First-principles data

Within r2SCAN+rVV10, layered hexagonal (held flat) AlN with In on 25% of the cation sites (stress-free, one quasi-random Al36In12N48 cell) (remark: the same calculation in HSE06 missed its lab check) is found to have a calculated band gap (counting any defect levels) of 2.26 eV.

NiCp2 adsorbed on Ni/Si-terminated NiSi(111) precovered with 1.3 (Cp) per nm² (surface cell area 1.54 nm²) was studied in r2SCAN+rVV10//rev-vdW-DF2 (remark: the same calculation in rev-vdW-DF2 missed its lab check on clean surfaces), where its adsorption energy (negative if bound) equals -1.39 eV and its change in adsorption energy from the clean surface (positive if weaker) equals 0.38 eV.

gaseous PbBr⁺ (singlet, cation of: lead monobromide) was studied in ωB97X-D3(BJ), where its zero-point energy equals 0.017 eV and its harmonic wavenumber equals 279 cm-1.

An O atom (bonded to 1 In and 2 Ga; 3.40 Å from the defect) at an O vacancy holding two H (charge 0; as two H on metals; the missing O was bonded to 2 In and 1 Ga; nearest metals Ga at 1.9 Å, In at 2.1 Å, In at 2.2 Å, Ga at 3.6 Å and In at 3.7 Å) in amorphous In-Ga-O with In:Ga = 1:1 was studied in HSE06 on r2SCAN geometries (remark: such values missed their lab check; a learned potential made the glass), where its quadrupole coupling C_Q of ¹⁷O equals 5.70 MHz.

Within r2SCAN meta-GGA, Be substituting for Mo in tetragonal molybdenum disilicide (remark: not checked against measurements) is found to have a lowest principal value of the elastic dipole (positive if it expands the crystal) of -5.3 eV, a middle principal value of the elastic dipole (positive if it expands the crystal) of 0.5 eV and a highest principal value of the elastic dipole (positive if it expands the crystal) of 0.5 eV.

Within PBEsol ΔSCF on r2SCAN geometries, a Ti interstitial in monoclinic hafnium oxide (charge +2, atom: Hf with 7 O at 2.07 to 2.25 Å and 1 Ti at 2.53 Å, 2.5 Å from the defect) (remark: such values missed their lab check, which had only other elements; the ground state's spin is unsure; the frozen core may make Hf's shifts 10 to 20% too large; less sure, as charge may have moved towards the hole) is found to have a core-level Hf 4f binding-energy shift (relative to the perfect crystal) of -0.40 eV.

Within r2SCAN on r2SCAN+rVV10 geometries, the reaction Si-H + H2 → Si-H + H2 of one molecule with one Si-H bond in hydrogenated amorphous silicon carbonitride (SiCN:H) with 39% H (modelled as Si36N22C28H54) (lowest found in a search over such bonds) (remark: barely checked against measurements; the glass is a bond-switching model; probably about 0.2 eV too low, to judge by coupled cluster on molecules) is found to have a transition-state energy (relative to the free gas and the empty glass) of 1.90 eV.

Within ωB97X-D3(BJ), the transition state of the gas-phase addition MoOCl4 + BCl3 → Mo(BCl2O)Cl5 (singlet path, step 1 of 2) is found to have a B-Cl distance (bond that the reaction breaks) of 1.82 Å, a B-Cl Mayer bond order (bond that the reaction breaks) of 1.02, a Mo-Cl distance (bond that the reaction forms) of 2.85 Å, a Mo-Cl Mayer bond order (bond that the reaction forms) of 0.37, a B-O distance (bond that the reaction forms) of 1.93 Å and a B-O Mayer bond order (bond that the reaction forms) of 0.36.

Within HSE06 on r2SCAN geometries, an H atom (of a hydroxyl; nearest O at 0.983 and 1.70 Å; its O has Zn at 1.96 Å (which has 4 O), Zn at 2.14 Å (5 O), Ga at 2.30 Å (6 O)) at interstitial H (charge +1; as a hydroxyl; nearest metals Ga at 2.5 Å, Zn at 2.5 Å, Zn at 2.7 Å, Ga at 2.8 Å and Ga at 3.0 Å) in InGaZnO$_{4}$ with an amorphous structure (remark: such values missed their lab check, which had only other elements; a learned potential made the glass; includes a lasting rearrangement of the glass) is found to have a quadrupole coupling C_Q of ²H of 0.232 MHz and a field-gradient asymmetry η of 0.02.

Within HSE06 on r2SCAN geometries, Ge (Fd-3m) with As on 0.781% of the Ge sites (3.4×10²⁰ cm⁻³) (periodic array of neutral dopants, at the undoped r2SCAN lattice, no spin-orbit coupling, conduction band edge taken at L) (remark: this method missed its lab check) is found to have a rise of the absorption edge (undoped host with as many electrons in rigid bands) of 0.358 eV, an optical effective mass (undoped host with as many electrons in rigid bands) of 0.146 m_e and a unscreened plasma energy (undoped host with as many electrons in rigid bands) of 1.80 eV.

Within r2SCAN with semicore states, a Zn atom (bonded to 4 O at 1.93 to 2.06 Å) (the lower in coupling of 2 such) in amorphous Ga-Zn-O with Ga:Zn = 1:5 (melt-quench model no. 1, without defects) (remark: such values missed their lab check; a learned potential made the glass) is found to have a quadrupole coupling C_Q of ⁶⁷Zn of -15.7 MHz.

an isolated pair of neutral Ag and Ba atoms (lowest electronic state found, spin-unrestricted) was studied in scalar-relativistic Hartree-Fock (remark: unlike r2SCAN's), where its net number of unpaired spins (0.6 Å apart) equals 5, its net number of unpaired spins (0.7 Å apart) equals 5, its net number of unpaired spins (1.3 Å apart) equals 3, its net number of unpaired spins (1.4 Å apart) equals 3, its net number of unpaired spins (1.5 Å apart) equals 3 and its net number of unpaired spins (1.6 Å apart) equals 3.

Within transition-state theory on optB88-vdW//r2SCAN+rVV10, tetrakis(tert-butoxo)hafnium adsorbed on a full inhibitor layer of ethanol (bound by EtOH → C2H5O* + ½ H2; 6.7 per nm²), less one molecule per cell, on clean W(110) (1.48 nm² supercell, gas pressure 10 Pa) (remark: not checked against measurements; the reference layer relaxed to a lower form; with estimated vibrations) is found to have a log10 of the equilibrium fractional coverage by the intact molecule, ignoring reactions (250 °C) of -6.3.

The reaction O-H* + Ru(EtCp)2 → O-Ru(EtCp)* + EtCpH (Ru(EtCp)2 = bis(ethylcyclopentadienyl)ruthenium) at a full inhibitor layer of (dimethylamino)trimethylsilane (bound by SiMe3(NMe2) + H* → SiC3H9* + C2H7N; 2.7 per nm²), less one molecule per cell, on amorphous Al2O3 with 7.2 OH per nm² (1.11 nm² cell) was studied in r2SCAN+rVV10 (remark: not checked against measurements; one patch of a glass that a learned potential made; the slab has a lower form), where its reaction energy (from the separated reactants to the adsorbed products) equals 0.61 eV and its reaction energy (from the separated reactants to the separated products) equals 2.04 eV.

Within DFT (PBEsol), GB diffusion of Ag in the Σ5 (210)[001] symmetric tilt GB of fcc Cu (remark: the same calculation in r2SCAN missed its lab check) is found to have an energy of the substitutional Ag above the most stable state of Ag there of 0.00 eV, an energy of the pair of substitutional Ag and a vacancy on Cu sites above the most stable state of Ag there of 0.12 eV and an energy of the Ag interstitial or interstitialcy above the most stable state of Ag there of 0.25 eV.

Within G0W0@r2SCAN + r2SCAN relaxation energies, a C interstitial in tetragonal zirconia (remark: a lower state may be missing; the host's gap may be too narrow; not converged with the cell's size; not checked against measurements) is found to have a transition level above valence band (+2/0) of 3.99 eV.

ZrO$_{2}$:Mg (Pca2₁, 3.12% cation-site substitution, 1.56% of O sites vacant for charge balance) (film orientation (001), 0% biaxial strain, Zr$_{31}$MgO$_{63}$ simulation cell, one quasi-random structure) was studied in r2SCAN+rVV10, where its effective coordination number of Mg equals 5.5, its mean bond length of Mg equals 2.108 Å, its effective coordination number of Zr equals 6.7, its mean bond length of Zr equals 2.143 Å, its effective coordination number of O equals 3.4 and its mean bond length of O equals 2.141 Å.

a pseudomorphic Zn overlayer on Cu(111) was studied in DFT (PBEsol) (remark: the same calculation in r2SCAN+rVV10 missed its lab check on wetting), where its energy per atom to add monolayer 1 from the unstrained bulk metal (negative if it wets) equals -0.36 eV, its energy per atom to add monolayer 2 from the unstrained bulk metal equals -0.08 eV, its energy per atom to add monolayer 3 from the unstrained bulk metal equals 0.04 eV, its change in surface energy from the first monolayer, against the bulk metal equals -1.05 J/m², its binding energy per atom of the first monolayer against free atoms (positive if bound) equals 1.94 eV and its energy per atom to bury the first monolayer under the substrate's top layer equals 0.30 eV.

adsorbed CH$_{3}$CH$_{2}$CH$_{3}$ on Si-terminated Mo$_{5}$Si$_{3}$(110) was studied in RPBE//rev-vdW-DF2 (remark: the same calculation in rev-vdW-DF2 missed its lab check), where its adsorption energy (negative if bound) equals 0.17 eV and its formation energy (against CH4(g) and H2(g)) equals 1.77 eV.

CH3C(CH2)N adsorbed on Al/Ni-terminated NiAl(110) was studied in rev-vdW-DF2, where its shortest bond from adsorbate C to surface Al equals 2.05 Å, its shortest bond from adsorbate C to surface Ni equals 2.27 Å, its shortest bond from adsorbate N to surface Al equals 1.86 Å, its shortest bond from adsorbate N to surface Ni equals 1.97 Å, its C-H bond length within the adsorbate equals 1.10 Å and its longest C-C bond length within the adsorbate equals 1.51 Å.

the third transition state in the aqueous cleavage of the Ti-O bond of Ti(OH)3-OSi(OH)3 (a cluster model of a silicate of Ti) by H3PO4 (3 further explicit waters, etchant at 1 mol/L, a path on which the metal first binds the new group; at this point: Ti-O breaks) was studied in ωB97M-V/SMD//B3LYP-D4, where its Ti-O Wiberg bond order (bond to the leaving group) equals 0.06, its intrinsic atomic orbital charge on the central Ti equals 1.54 e and its intrinsic atomic orbital charge on the leaving O equals -0.89 e.

OH-covered Si/Ti-terminated Ti$_{5}$Si$_{3}$(0001) (surface cell area 1.44 nm²) was studied in rev-vdW-DF2 (remark: not checked against measurements; the surface itself rearranges), where its mean formation energy per adsorbate (8.3 per nm², against H2O(g) and H2(g)) equals -1.36 eV and its mean formation energy per adsorbate (12.5 per nm², against H2O(g) and H2(g)) equals -1.13 eV.

the second intermediate in the aqueous cleavage of the Si-Si bond of Si(OH)-Si at a corner of a ten-atom cage cut from silicon and capped with H, as on a (111) face (a cluster model of silicon) by HF2⁻ (3 further explicit waters, etchant at 1 mol/L, associative path; at this point: with the bond broken and a new group on the center) was studied in B3LYP-D4/C-PCM, where its Si-Si distance (bond to the leaving group) equals 2.910 Å, its Si-F distance (new bond) equals 1.710 Å and its angle between the new bond and the bond to the leaving group equals 178 degrees.

Cu3AsSe4 (space group I-42m) (r2SCAN structure) was studied in r2SCAN + Boltzmann transport with a constant mean free path (remark: this method missed its lab check), where its apparent carrier density from the size of the mean Hall coefficient at 295 K equals 0.698 ×10²² cm⁻³ and its Hall mobility at 295 K per nm of mean free path equals 1.82 cm²/(V s).

Within RPBE ΔSCF on r2SCAN+rVV10 geometries, a surface N atom (bonded to 3 Ta, and to Hf of the adsorbate; 0.7 Å above the adsorbate-free surface's top heavy atom) beside intact adsorbed HfCp(NMe2)3 on clean c-TaN(100) with a distorted structure (surface coverage 0.65 nm⁻²) (remark: its lab check passed, but had no case like this; the thin slab distorts; the surface is metastable, as it has a lower form; the slab is probably too thin, so it may be 0.4 eV off; a bond of the surface opens) is found to have a core-level N 1s binding energy (from the Fermi level, calibrated to one measured line) of 396.66 eV and a core-level N 1s binding-energy shift (relative to the substrate's own line) of -1.79 eV.

Within transition-state theory with Eckart tunneling on CCSD(T)//ωB97X-D3(BJ), the vapor-phase oxidative addition (OA) step Pt(CH$_{2}$CHCH$_{2}$)$_{2}$ + HI → PtH(CH$_{2}$CHCH$_{2}$)$_{2}$I (remark: the same calculation in ωB97M-V missed its lab check on rates; may be far slower at low pressure; its basis overbinds saddles with such heavy atoms, so the barrier is probably too low) is found to have a log10 of the rate constant in cm³ molecule⁻¹ s⁻¹ (100 °C, high-pressure limit) of -15.9, a log10 of the rate constant in cm³ molecule⁻¹ s⁻¹ (200 °C, high-pressure limit) of -15.3, a log10 of the rate constant in cm³ molecule⁻¹ s⁻¹ (300 °C, high-pressure limit) of -14.9 and a log10 of the rate constant in cm³ molecule⁻¹ s⁻¹ (400 °C, high-pressure limit) of -14.7.

Within PBEsol on r2SCAN+rVV10 geometries, an isolated slab with 6 metal-atom layers built from bulk P42/nmc Hf$_{0.5}$Zr$_{0.5}$O$_{2}$ in the (001) orientation (indexed with a = 3.6 Å, b = 3.6 Å, c = 5.2 Å, Hf and Zr on alternating planes, each surface with 1 × (2 Cl in place of one O) per 26 Å²) (remark: not checked against measurements) is found to have an energy of the crystal that it was cut from relative to the bulk monoclinic (P21/c) phase of 106.7 meV per cation.

Within rev-vdW-DF2, AlH(CH3)2Cl adsorbed on Al/Rh-terminated RhAl(110) (remark: a bond is so stretched that an adsorbate may be little more than its pieces; some starts fell apart, so it may be short-lived) is found to have a net Bader charge on the adsorbate of -0.01 e, a work function change on adsorption (one adsorbate per 1.01 nm²) of -0.12 eV and a highest harmonic wavenumber of the adsorbate of 3011 cm-1.

The reaction Mo(NtBu)2(NMe2)2 → Mo(NtBu)2(NMe2)* + NMe2* (Mo(NtBu)2(NMe2)2 = bis(tert-butylimido)bis(dimethylamido)molybdenum) at a full inhibitor layer of bis(dimethylamino)dimethylsilane (bound by SiMe2(NMe2)2 → SiC4H12N* + C2H6N*; 1.1 per nm²) on pristine (100) surface of TiN (1.78 nm² supercell, gas pressure 10 Pa) was studied in transition-state theory on r2SCAN+rVV10 (remark: not checked against measurements; a product has no bond to the surface, and might desorb; the product can fall back, so it assumes a further step that takes 1 s; with estimated vibrations), where its log10 of the net rate per site in s⁻¹, ignoring competing reactions (150 °C) equals -16.5, its log10 of the net rate per site in s⁻¹, ignoring competing reactions (250 °C) equals -17.0 and its log10 of the net rate per site in s⁻¹, ignoring competing reactions (350 °C) equals -17.3.

the reactant adduct in the vapor-phase protolysis step Al(CH$_{3}$)$_{2}$Cl + HCOOH → Al(HCOO)(CH$_{3}$)$_{2}$ + HCl (spin singlet) was studied in ωB97X-D3(BJ), where its H-Cl distance (bond that the reaction forms) equals 1.98 Å and its H-Cl Mayer bond order (bond that the reaction forms) equals 0.20.

The reaction In(CH3)2* → InCH3* + CH3* (decomposition of an adsorbed fragment; the group's CH3 moves to a surface Ge atom that is bonded to its site, and its In atom bonds to a surface Ge atom that is two bonds from its site) at neighbouring atoms of two dimers in one row (Ge-In(CH3)2 and Ge-CH3) on otherwise uncovered germanium (001) surface with 2×1 periodicity (2.56 nm² surface cell) was studied in transition-state theory on HSE06-D3(BJ)//r2SCAN+rVV10 (remark: r2SCAN+rVV10 missed its lab check on barriers; a lower path may exist; the surface rearranged as it relaxed), where its log10 of the rate constant of crossing the barrier in s⁻¹ (300 °C) equals 5.6, its log10 of the rate constant of crossing the barrier in s⁻¹ (400 °C) equals 6.6 and its log10 of the rate constant of crossing the barrier in s⁻¹ (500 °C) equals 7.4.

A Ga atom (bonded to 4 O at 1.85 to 1.87 Å) in amorphous In-Ga-Zn-O (In:Ga:Zn = 4:2:3) (melt-quench model no. 4, without defects) was studied in r2SCAN meta-GGA (remark: such values missed their lab check; a learned potential made the glass), where its quadrupole coupling C_Q of ⁷¹Ga equals 39.8 MHz and its field-gradient asymmetry η equals 0.11.